Computed values

compound, space group, system, theory, remark, result
CH3CCHC(CH2)O on Al-terminated NiAl(100), -, -, RPBE//rev-vdW-DF2, the same calculation in rev-vdW-DF2 missed its lab check, "formation energy (against CH4(g), H2O(g) and H2(g)) 4.84 eV"
α-quartz SiO2(10-10) surface with 7.6 vicinal Si-OH groups per nm², -, "etch step (*O)3Si(OH) + HF(g) → (*O)2SiF(OH) + *OH (HF breaking the Si-O back bond), 1.31 nm² supercell", HSE06-D3(BJ)//r2SCAN+rVV10 with a ωB97M-V cluster correction, r2SCAN+rVV10 missed its lab check on barriers, activation barrier (from the adsorbed state) 2.06 eV; transition-state energy (relative to the separated reactants) 1.42 eV
monoclinic HfO2, P21/c, "Si on Hf's site next to Ti on Hf's site, charge +1, spin 1/2, about C1 symmetry, nucleus: Si with 5 O at 1.70 to 1.88 Å, part of the defect, 1.77 Å from the atom with the most spin", HSE06, "a lower, rearranged state exists", net spin on the atom (in its Voronoi cell) -0.007 electrons; net s spin on the atom (in its PAW sphere) -0.002 electrons; net p spin on the atom (in its PAW sphere) -0.004 electrons; net d spin on the atom (in its PAW sphere) -0.001 electrons
amorphous 4:1:1 indium-gallium-zinc oxide, -, "O atom (bonded to 4 In; 3.79 Å from the defect) at interstitial H (charge -1; as a hydroxyl; nearest metals In at 2.6 Å, In at 2.6 Å, In at 2.7 Å, Ga at 3.1 Å and In at 3.1 Å)", HSE06 on r2SCAN geometries, "such values missed their lab check; a learned potential made the glass; metals trap two of the electrons, and in HSE06 such forms are almost never as stable as charge +1; includes a lasting rearrangement of the glass", quadrupole coupling C_Q of ¹⁷O 1.25 MHz